Computed values

Rh2CdHg3 (Cmmm), +1.5% uniaxial strain along [010] by r2SCAN meta-GGA → maximum first-shell bond length around cadmium 3.032 angstrom, mean lateral strain ε_lat -0.523 %